Simulation summary

## near-interfacial Si-site C in the SiO2/4H-SiC(1-100) system, 2.0 Å past interface 1 into 4H-SiC, position bonded to 4 carbon atoms
HISS results
remark: one site in one model; the same calculation in HSE06 missed its lab check
E(+1/0) − EV in terms of the 4H-SiC valence band edge: 0.79 eV
E(0/-1) − EV in terms of the 4H-SiC valence band edge: 3.39 eV

## a-InGaZnO4 obtained at a quenching rate of 3 K ps⁻¹, In atom (bonded to 5 O; 3.74 Å from the defect) at an O vacancy holding one H (charge +1; as H on metal; the missing O was bonded to 1 Ga and 3 Zn; nearest metals Ga at 1.8 Å, Zn at 1.9 Å, Zn at 2.9 Å, Zn at 3.1 Å and Ga at 3.3 Å)
DFT (r2SCAN) results
remark: not checked against measurements; a learned potential made the glass; includes a lasting rearrangement of the glass; without the cell's charged background, about 0.2 eV higher per unit of positive charge; with the core hole its sign may differ
initial-state In 1s binding energy relative to the average for indium in the defect-free film: 0.46 eV
defect-induced initial-state shift in the In 1s binding energy of the same atom: -0.04 eV

## amorphous phase of In-Ga-Zn-O with 2:1:1 cation stoichiometry, In atom (bonded to 6 O at 2.10 to 2.37 Å), quenched sample no. 5, free of defects
HSE06 on r2SCAN geometries results
remark: such values missed their lab check, which had only other elements; a learned potential made the glass
¹¹⁵In quadrupolar coupling constant C_Q: -238 MHz

## one In atom on free-standing monolayer 1T-HfSe2 with two Se vacancies, one in each face and as close as they can be
RPBE on r2SCAN+rVV10 geometries results
remark: the same calculation in r2SCAN+rVV10 missed its lab check; the empty opening is metastable
E_bind at the most favourable binding site, free-atom reference, positive when bound: 1.72 eV
energy at the most stable site relative to an adatom on the pristine sheet: -0.02 eV

## adlayer of atomic Si on Ru/Si-terminated CsCl-type RuSi(110), surface cell area 0.97 nm²
r2SCAN+rVV10//rev-vdW-DF2 results
remark: not checked against measurements; lies above a mixture of thinner and denser layers in rev-vdW-DF2
mean reaction energy per adsorbate for forming the adlayer from SiH4(g) and H2(g), at 4.1 nm⁻²: -0.26 eV
mean reaction energy per adsorbate for forming the adlayer from SiH4(g) and H2(g), at 6.2 nm⁻²: -0.24 eV
mean reaction energy per adsorbate for forming the adlayer from SiH4(g) and H2(g), at 8.2 nm⁻²: -0.27 eV

## perovskite compound SrHfO3, orthorhombic Pnma, pseudocubic axes a ≤ b ≤ c, single domain at 0 K, cell clamped at its zero-stress geometry
DFT (PBEsol) results
static κ along the a axis: 31.4
εb(0): 29.3
static relative permittivity along the c axis: 29.3

## Pca2₁ HfO2 with 6.25% Si on the cation sites, (111) film, -2% epitaxial strain, one Hf30Si2O64 SQS supercell
HSE06 on r2SCAN+rVV10 geometries results
remark: not checked against measurements
calculated bandgap energy (counting any defect levels): 6.1 eV

## gas-phase reaction Ru(allyl)2(CO)2 + NH3 → Ru(allyl)(NH2)(CO)2 + propene
PBE0-D3(BJ) results
imaginary frequency of the transition state (absolute value): 1020 cm⁻¹
d(N-H) of the breaking bond in the transition state: 1.435 Å
d(Ru-C) of the breaking bond in the transition state: 3.466 Å
d(C-H) of the forming bond in the transition state: 1.283 Å
d(Ru-N) of the forming bond in the transition state: 2.109 Å

## appearance of Fe⁺ from gas-phase FeBr under electron impact (co-products: Br + 2 e⁻)
B2GP-PLYP-D3(BJ)//ωB97X-D3(BJ) results
remark: not checked against measurements; includes a large, rough spin-orbit shift; a ground state's spin is unsure
0 K thermochemical threshold energy: 10.60 eV

## β-Si3N4 [P63/m], vacancy of N, charge +3, on the N site with 3 Si at 1.73 Å, atom: N with 3 Si at 1.66 to 1.77 Å, 2.8 Å from the defect
HSE06 ΔSCF on r2SCAN geometries results
remark: such values missed their lab check
ΔEB(N 1s) relative to the same site in the perfect lattice: 2.18 eV
N 1s core-level binding energy shift relative to the average over N sites in the perfect crystal: 2.28 eV

## fourth transition state in the aqueous cleavage of the Ge-Ge bond of Ge(OH)2-Ge on an edge of a ten-atom cage cut from germanium and capped with H, as on a (100) face (a cluster model of germanium) by HF, 3 further explicit waters, etchant at 1 mol/L, associative path; at this point: H transfer
B3LYP-D4/C-PCM results
length of the Ge–Ge bond to the leaving group: 4.249 Å
magnitude of the unstable-mode frequency: 758 cm⁻¹

## rutile stannic oxide, V(O)-F(O), ground-state configuration in each charge state
DD-r2SCAN results
remark: the pair may not be bound; its two charges lie on unlike sites or axes; not checked against measurements
ε(3+/+) − Ev: 2.56 eV
pressure coefficient of ε(+3/+1) − EV: 0 meV/GPa
rate of change with pressure of EC − ET for the (+3/+1) level: 53 meV/GPa

## monoclinic hafnium dioxide, Mo(i) center, charge +2, spin 1, about Ci symmetry, nucleus: O with 4 Hf at 2.18 to 2.44 Å and 1 Mo at 2.37 Å, 2.37 Å from the atom with the most spin, mean of 2 alike
hybrid DFT (HSE06) results
remark: the ground state is unsure
¹⁷O HFC principal value Aii (lowest in magnitude): 0.90 MHz
intermediate-magnitude principal value of the ¹⁷O hyperfine tensor: -1.12 MHz
¹⁷O A-tensor eigenvalue of largest magnitude: 2.96 MHz
core-polarisation term of the isotropic ¹⁷O HFCC: -0.27 MHz

## gas-phase reaction Zn(iPr-amd)(C2H5) → ZnH(iPr-amd) + C2H4, iPr-amd: N,N'-diisopropylacetamidinate
PBE0-D3(BJ) results
remark: not checked against measurements
reaction enthalpy ΔrH at T = 298 K: 112.8 kJ mol⁻¹
ΔS_rxn (298 K, 1 bar): 152 J/(mol K)

## the aqueous conversion of [Fe(C2H6O7P2)(H2O)4] (octahedral, quintet, ligand bound by 2 phosphoryl O, protonated at alcohol O and phosphoryl O ×2) to [Fe(C2H6O7P2)(H2O)5] (octahedral, quintet, ligand bound by 1 phosphoryl O, protonated at alcohol O and phosphoryl O ×2), balanced by liquid water; ligand, in any protonation state: 1-hydroxyethane-1,1-diphosphonate
ωB97M-V/SMD//B3LYP-D4 with 12 explicit outer waters and a learned potential's vibrations results
remark: not checked against measurements; unsure by about 10 kJ/mol
standard Gibbs free energy change at 25 °C: 33.0 kJ mol⁻¹

## Cl/Ru(0001) (single adatom)
RPBE results
remark: not checked against measurements
adsorption energy relative to the free atom (negative = bound): -3.426 eV

## molecule of H2 occupying an interstice in an amorphous oxide of In and Ga in the atomic ratio 1:1, averaged over void-adjacent sites
HISS + transition-state theory with r2SCAN prefactors results
remark: a learned potential made the glass; not checked against measurements
log10 of the per-second rate, lowest barrier, for H2 → metal-site H + hydroxyl at charge 0 and 100 °C: 4.4
log10 of the per-second rate, lowest barrier, for H2 → metal-site H + hydroxyl at charge 0 and 250 °C: 6.6
log10 of the per-second rate, lowest barrier, for H2 → metal-site H + hydroxyl at charge 0 and 400 °C: 7.8

## freestanding ZrO2 membrane with (100) faces and 6 cation layers, derived from the polar oIII polymorph (Pca2_1), polar along c, each face carrying 1 × 2 F in place of 1 O per 26 Å²
LDA on r2SCAN+rVV10 geometries results
remark: not checked against measurements
surface energy (mean of both faces, relative to the crystal and free HF and H2O at 0 K): 0.0 J/m^2
E_form referenced to monoclinic P21/c bulk and free molecular HF and H2O at 0 K: 37.9 meV per cation
E(parent bulk) − E(monoclinic P21/c bulk): 40.1 meV per cation
ΔE per O → 2 F exchange vs. the bare slab (HF in, H2O out, negative if favorable): -2.804 eV
magnitude of the vacuum-level step across the film: 0.00 eV

## H2_ads + F_ads -> HF_ads + H_ads on t-WSi2(112) (Si-terminated)
rev-vdW-DF2 results
remark: not checked against measurements
reaction energy with each species adsorbed separately: 1.00 eV

## alpha-quartz SiO2 [P3221], vacancy of Si, charge -3, spin 1/2, about C1 symmetry, nucleus: O with 1 Si at 1.61 Å, with the most spin
hybrid DFT (HSE06) results
remark: HSE06, which gave the structure, may spread the hole too far
¹⁷O HFC principal value Aii (lowest in magnitude): 32.6 MHz
intermediate-magnitude principal value of the ¹⁷O hyperfine tensor: 34.9 MHz
¹⁷O A-tensor eigenvalue of largest magnitude: -279 MHz
core-polarisation term of the isotropic ¹⁷O HFCC: 87.6 MHz

## surface reaction RhCl(PF3)2_ads → Rh(PF3)2_ads + Cl_ads on Rh(111) with 3.8 × 10¹⁴ cm⁻² of preadsorbed NH, surface cell area 1.57 nm²
harmonic transition-state theory on rev-vdW-DF2 results
remark: this method missed its lab check on clean surfaces' barriers; may be too fast, as any rise to the separated fragments isn't counted
log10 of the reactive sticking coefficient at 300 °C, neglecting site blocking by the layer: 0.0

## the gas-phase reaction TeMe(SiH3) → TeMe + SiH3
a collision-limit estimate on ωB97M(2)//PBE0-D3(BJ) results
remark: not checked against measurements; spin-orbit coupling is treated only roughly
log10 of the upper limit to the high-pressure-limit rate constant (s⁻¹) at 200 °C: -11.3
log10 of the upper limit to the high-pressure-limit rate constant (s⁻¹) at 300 °C: -6.3
log10 of the upper limit to the high-pressure-limit rate constant (s⁻¹) at 400 °C: -2.8

## SiF2(ads) → SiF(ads) + F(ads) on Si-terminated TaSi2(10-12)
r2SCAN+rVV10//rev-vdW-DF2 results
remark: not checked against measurements
reaction energy with each species adsorbed separately: -0.13 eV

## diamond cubic silicon [No. 227], In(Si)-B(Si), charge -1, spin 1/2, about C3v symmetry, nucleus: In with 1 B at 2.46 Å and 3 Si at 2.56 Å, part of the defect, 2.46 Å from the atom with the most spin
r2SCAN on HSE06 geometries results
site spin magnetisation (Voronoi-cell integration): 0.097 electrons

## amorphous In-Ga-Zn oxide (In:Ga:Zn = 3:2:1), O atom (bonded to 1 In, 1 Ga and 1 Zn at 1.86 to 2.13 Å), defect-free, quenched sample 2
HSE06 on r2SCAN geometries results
remark: such values missed their lab check; a learned potential made the glass
¹⁷O C_Q: 3.52 MHz

## additional N atom in a-Ta36Si14N50, one supercell, highest-energy transition state of the easiest percolating path, with Ta atoms at 1.89, 1.99 and 2.23 Å, ZPE not included
DFT (r2SCAN) results
remark: not checked against measurements; a saddle's energy may be too low, if the glass itself settled; exchange with the host's own atoms wasn't searched, and may be easier; for H in metallic glasses such barriers are mostly above the measured ones; a learned potential made the glass
energy barrier to permeation per permeating atom measured from gas-phase N2: 1.20 eV

## polar orthorhombic ZrO2 (space group 29) with cation-site Mg at 9.38% and compensating O vacancies on 4.69% of the O sublattice, 0 GPa, Zr29Mg3O61 quasirandom supercell, single configuration, single domain, 1-axis on the long axis, 3-axis on the polarization vector as defined from cubic fluorite
DFT-LDA results
remark: not checked against measurements; a more distorted form of the stress-free polar phase is lower
e31: 2.44 C m⁻²
e32: -0.97 C m⁻²
e15: 0.35 C m⁻²
e24: 1.25 C m⁻²

## gaseous SnH3F
PBE0-D3(BJ) results
Sn-H bond length (central atom to ligand): 1.703 Å
Sn-F bond length (central atom to ligand): 1.928 Å
IAO atomic charge at the Sn centre: 1.06 e
q_Bader(Sn), central atom: 1.73 e

## Si diffusion within the Σ5 symmetric tilt grain boundary with (210) boundary plane and [001] tilt axis in fcc Cu
DFT (PBEsol) results
remark: the same calculation in r2SCAN missed its lab check
E(substitutional Si) − E(most stable Si state there): 0.00 eV
energy difference between the substitutional Si–vacancy pair on Cu sites and the most stable state of Si there: 0.39 eV
Si interstitial(cy) energy relative to the Si ground-state configuration there: 0.21 eV

## bare NiAl(110), N atom (bonded to 2 C and Sn, and to Al of the surface; N-C 1.47 Å, N-Sn 2.45 Å, N-surface Al 1.98 Å; one of 2 alike) of intact adsorbed Sn(NMe2)4, coverage 1.08 per nm²
PBEsol ΔSCF on r2SCAN+rVV10 geometries results
remark: its lab check passed, but had no case like this; partly dissociated, with a bond stretched by over 18%
N 1s core-level binding energy relative to EF (calibrated against one experimental peak): 398.07 eV

## loss of one H atom from adsorbed H2O to the Al/Ir-terminated IrAl(110) surface, leaving OH* and H*
harmonic transition-state theory on RPBE//rev-vdW-DF2 results
log₁₀ of the forward rate constant kf (s⁻¹) at 200 °C: 7.9
log₁₀ of the forward rate constant kf (s⁻¹) at 300 °C: 8.7
log₁₀ of the forward rate constant kf (s⁻¹) at 400 °C: 9.2
log10(k_rev/s⁻¹) at 300 °C, per site at unit coverages: 5.1
log10 of the probability of reaction per surface impingement from the gas at 300 °C: -4.9

## cubic indium(III) arsenide [No. 216], Be(In) center, charge state -1, free-carrier scattering neglected, defect concentration 1 × 10²⁰ cm⁻³
HSE06 (partly with r2SCAN force constants) + T-matrix and Boltzmann transport results
remark: the same calculation in r2SCAN missed its lab check on dopants that give free carriers; the defect's scattering is probably a little low
κL at 200 K: 27.2 W m-1 K-1
κL at 400 K: 14.4 W m-1 K-1
κL at 600 K: 9.49 W m-1 K-1